Compound & Symmetry & Method & Result \\
\hline
Au5La & P6/mmm & r²SCAN & interband ε2 (0.5 eV) 72; interband ε2 (0.75 eV) 53; interband ε2 (1 eV) 28; interband ε2 (1.25 eV) 19; interband ε2 (1.5 eV) 12; interband ε2 (2 eV) 10 \\
HLaPdSb & P3m1 & r²SCAN & interband ε2 (3 eV) 11; interband ε2 (5 eV) 8.7 \\
Ag5PdTe6 & C2/m & r2SCAN+rVV10 & interband ε2 (0.5 eV) 114; interband ε2 (0.75 eV) 73; interband ε2 (1 eV) 38; interband ε2 (1.25 eV) 21; interband ε2 (1.5 eV) 14; interband ε2 (2 eV) 6.4 \\
GaIrMgPt & F-43m & r²SCAN & interband ε2 (3 eV) 11; interband ε2 (5 eV) 6.1 \\
Au2InTm2 & P4/mbm & r²SCAN & interband ε2 (3 eV) 12; interband ε2 (5 eV) 5.1 \\
ThRu2GeSi & I4mm & r²SCAN & interband ε2 (3 eV) 11; interband ε2 (5 eV) 12 \\
ZrTi3C2Sb2 & P3m1 & r²SCAN & interband ε2 (0.5 eV) 46; interband ε2 (0.75 eV) 36; interband ε2 (1 eV) 32; interband ε2 (1.25 eV) 30; interband ε2 (1.5 eV) 23; interband ε2 (2 eV) 19 \\
AgGa6 & P4/mmm & r²SCAN & interband ε2 (3 eV) 9.4; interband ε2 (5 eV) 2.6 \\
Y3PtAgAuIn3 & P-6 & r²SCAN & interband ε2 (3 eV) 17; interband ε2 (5 eV) 6.1 \\
Al2GaSc & P4/mmm & r²SCAN & interband ε2 (0.5 eV) 6.5; interband ε2 (0.75 eV) 9.8; interband ε2 (1 eV) 14; interband ε2 (1.25 eV) 15; interband ε2 (1.5 eV) 21; interband ε2 (2 eV) 40 \\
β-Tb & - & r²SCAN & interband ε2 (3 eV) 12; interband ε2 (5 eV) 5.6 \\
AuSc3 & Pnma & r²SCAN & interband ε2 (3 eV) 12; interband ε2 (5 eV) 3.8 \\
La2MnNZn & P4/mmm & r²SCAN & interband ε2 (0.5 eV) 61; interband ε2 (0.75 eV) 60; interband ε2 (1 eV) 40; interband ε2 (1.25 eV) 24; interband ε2 (1.5 eV) 20; interband ε2 (2 eV) 16 \\
As2CaRh4 & P4_2/mnm & r²SCAN & interband ε2 (0.5 eV) 47; interband ε2 (0.75 eV) 36; interband ε2 (1 eV) 35; interband ε2 (1.25 eV) 35; interband ε2 (1.5 eV) 33; interband ε2 (2 eV) 28 \\
Ba3PdIn3Sn2 & P-62m & r²SCAN & interband ε2 (3 eV) 10; interband ε2 (5 eV) 5.6 \\
Mg13Rh & C2/m & r²SCAN & interband ε2 (3 eV) 5.9; interband ε2 (5 eV) 1.4 \\
CuHfRh2 & Fm-3m & r²SCAN & interband ε2 (3 eV) 16; interband ε2 (5 eV) 10 \\
La4PRhS2 & P2/m & r2SCAN+rVV10 & interband ε2 (0.5 eV) 29; interband ε2 (0.75 eV) 18; interband ε2 (1 eV) 8.5; interband ε2 (1.25 eV) 4.7; interband ε2 (1.5 eV) 5.8; interband ε2 (2 eV) 8.4 \\
SrZrNbIr2 & I-4m2 & r²SCAN & interband ε2 (0.5 eV) 48; interband ε2 (0.75 eV) 40; interband ε2 (1 eV) 27; interband ε2 (1.25 eV) 17; interband ε2 (1.5 eV) 16; interband ε2 (2 eV) 13 \\
Al4Ge2RuY2 & I4/mmm & r²SCAN & interband ε2 (0.5 eV) 37; interband ε2 (0.75 eV) 30; interband ε2 (1 eV) 24; interband ε2 (1.25 eV) 20; interband ε2 (1.5 eV) 21; interband ε2 (2 eV) 13 \\
AgCu4Sb & F-43m & r²SCAN & interband ε2 (0.5 eV) 27; interband ε2 (0.75 eV) 67; interband ε2 (1 eV) 77; interband ε2 (1.25 eV) 62; interband ε2 (1.5 eV) 50; interband ε2 (2 eV) 19 \\
Au2Nb4Ta3 & C2/m & r²SCAN & interband ε2 (3 eV) 15; interband ε2 (5 eV) 11 \\
Au7In2SnBi2 & C2/m & r²SCAN & interband ε2 (0.5 eV) 108; interband ε2 (0.75 eV) 70; interband ε2 (1 eV) 42; interband ε2 (1.25 eV) 34; interband ε2 (1.5 eV) 31; interband ε2 (2 eV) 18 \\
Mg2Rh2Ga & P4/mbm & r²SCAN & interband ε2 (0.5 eV) 8.4; interband ε2 (0.75 eV) 7.4; interband ε2 (1 eV) 8.3; interband ε2 (1.25 eV) 14; interband ε2 (1.5 eV) 27; interband ε2 (2 eV) 13 \\
La2Pt4InSn & P-3m1 & r²SCAN & interband ε2 (0.5 eV) 81; interband ε2 (0.75 eV) 38; interband ε2 (1 eV) 28; interband ε2 (1.25 eV) 20; interband ε2 (1.5 eV) 14; interband ε2 (2 eV) 8.9 \\
CoRh2V & P4/mmm & r²SCAN & interband ε2 (0.5 eV) 52; interband ε2 (0.75 eV) 54; interband ε2 (1 eV) 46; interband ε2 (1.25 eV) 51; interband ε2 (1.5 eV) 57; interband ε2 (2 eV) 48 \\
Nb4NiC2 & Cmcm & r²SCAN & interband ε2 (3 eV) 18; interband ε2 (5 eV) 11 \\
Ca2CoLa2 & P4/mmm & r²SCAN & interband ε2 (0.5 eV) 61; interband ε2 (0.75 eV) 36; interband ε2 (1 eV) 36; interband ε2 (1.25 eV) 27; interband ε2 (1.5 eV) 18; interband ε2 (2 eV) 17 \\
HfRh5Ta2 & Pbam & r²SCAN & interband ε2 (3 eV) 26; interband ε2 (5 eV) 14 \\
La3Pd3Pt & Imm2 & r²SCAN & interband ε2 (3 eV) 14; interband ε2 (5 eV) 7.6 \\
Al3Pt2RhZr3 & P-62m & r²SCAN & interband ε2 (0.5 eV) 30; interband ε2 (0.75 eV) 37; interband ε2 (1 eV) 22; interband ε2 (1.25 eV) 20; interband ε2 (1.5 eV) 23; interband ε2 (2 eV) 27 \\
TaTiZn2 & P4/mmm & r²SCAN & interband ε2 (3 eV) 16; interband ε2 (5 eV) 6.0 \\